Calculated properties

When the point defect V(Zr)× in Zr6BI12 (No. 148) (supercell size: 38 atoms) is calculated with r²SCAN, the largest displacement of a host atom is 0.268 Å.

We ran r²SCAN on CoRhF6(11-20) (No. 148) (5.0 Å thin film) and found that its ionization energy is 7.8 eV.

When InAl3PAs3(11-20) (No. 156) (8.1 Å thin film) is calculated with N12, the theoretical E_gap is 1.7 eV.

We ran rev-vdW-DF2 on the point defect Ni(Nb) in 1T-NbS2 (on 1 of 9 sublattice sites) (remark: doubtful: it includes the strain energy of another functional's geometry) and found that its substitution energy is 2.9 eV.

When the (110) surface of LaScPd2 (P4/mmm) (9.5 Å film) is calculated with LDA, the D(E) averaged from about 0.2 eV below to about 0.2 eV above EF is 0.810 states/eV per atom.

We ran HSE on Ag5In2Sn2(0 1 0) (No. 2) (20.3 Å thin film) (remark: doubtful: it includes the strain energy of another functional's geometry) and found that its surface energy γ is 0.5 J/m2.

We ran r2SCAN+SOC on the point defect Au(Pd) (site 2 of 5) in ScPd14Zn (No. 123) (with 3.57% gold) and found that its D(E) averaged from about 0.4 eV below to about 0.4 eV above EF is 0.981 states/eV per atom.

When the point defect Pb(As) in SrFe2PAs (No. 107) (on 1 of 5 sublattice sites) is calculated with LDA, the D(E) averaged from about 0.4 eV below to about 0.4 eV above EF is 0.751 states/eV per atom.

When Rh3Ga4 (No. 166) is calculated with GGA-PBEsol, the D(E) averaged from about 0.4 eV below to about 0.4 eV above EF is 0.436 states/eV per atom.

When the point defect Ag(Pb) in PbSn2S3 (No. 164) (on 1 of 4 sublattice sites) is calculated with mBEEF (remark: doubtful: it includes the strain energy of another functional's geometry), the substitution energy is 0.9 eV.

When the point defect V(Te)× in Sc2TeSe (No. 187) (supercell size: 36 atoms) is calculated with MS0, the D(E) averaged from about 0.4 eV below to about 0.4 eV above EF is 0.683 states/eV per atom.

We ran MACE-MPA-0 (machine-learned potential) on a neutral Ta vacancy in Mg5Ta3N8 (R-3m) (32-atom cell, from the pure elements) and found that its defect formation energy is 8.5 eV.